Q: What does HSE06 hybrid DFT give for the Zn_i defect in zinc blende SiGe [F-43m, #216] (atomically ordered alloy, global-minimum geometry for each charge state q) (remark: not checked against measurements)?
A: The formation energy relative to the unstrained crystal at -1.5% hydrostatic volume strain, defect charge 0 is 112 meV, the formation energy relative to the unstrained crystal at +1.5% hydrostatic volume strain, defect charge 0 is -110 meV, the E_form(ε_biax = -2%) − E_form(ε_biax = 0), (001) plane, q = 0 is 166 meV, the E_form(ε_biax = +2%) − E_form(ε_biax = 0), (001) plane, q = 0 is -217 meV, the formation energy change ΔE_form of the defect in charge state 0 (uniaxial stress ∥ [110], -1% strain) is 41 meV and the formation energy change ΔE_form of the defect in charge state 0 (uniaxial stress ∥ [110], +1% strain) is -52 meV.

Task: estimate the r2SCAN meta-GGA result for the C_i defect in beta-Ga2O3 (net charge +4 e) (remark: such values missed their lab check, which had only other elements).
Answer: initial-state ΔE_B(Ga 2p), defective minus perfect crystal, for a single atom 2.6 Å from the defect centre (lower signed value of 2 site types there) 2.10 eV, Ga 2p BE shift vs. defect-free bulk in the initial-state approximation (single atom 2.6 Å from the defect centre, higher-valued of 2 environments at this distance) 2.39 eV, ΔE_B(Ga 2p) relative to the perfect crystal (initial state, mean of 2 atoms 2.7 Å from the defect centre) 1.92 eV and ΔE_B(Ga 2p) relative to the perfect crystal (initial state, mean of 2 atoms 3.2 Å from the defect centre) 1.56 eV